{"formula": "4H-carborundum", "case": "vanadium incorporated on the Si sublattice, 4H polytype, charge 0, spin 1/2, on the quasi-cubic site of Si, about Cs symmetry, nucleus: Si with 4 C at 1.87 to 1.90 Å, 3.07 Å from the atom with the most spin, mean of 2 alike", "xc": "HSE", "remark": "the isotropic part lacks core polarization", "isotropic HFCC of ²⁹Si [MHz]": -26.2, "A_dip(²⁹Si) (A∥ = A_iso + 2A_dip) [MHz]": -1.64}